Calculated properties

formula & case & method & remark & core-level Cu 2p3/2 binding energy (from the Fermi level, calibrated to one measured line) [eV] & core-level Cu 2p3/2 binding-energy shift (relative to the substrate's own line) [eV] & initial-state part of the Cu 2p3/2 shift (relative to the substrate's own line) [eV] & final-state (screening) part of the Cu 2p3/2 shift (relative to the substrate's own line) [eV] \\
\hline
bare Cu(111) & surface Cu atom (bonded to 9 Cu, and to Al of the adsorbate; level with the adsorbate-free surface's top heavy atom; one of 3 alike) beside intact adsorbed AlCl, coverage 1.14 per nm² & r2SCAN ΔSCF on r2SCAN+rVV10 geometries & its lab check passed, but had no case like this & 933.01 & 0.20 & 0.23 & -0.03 \\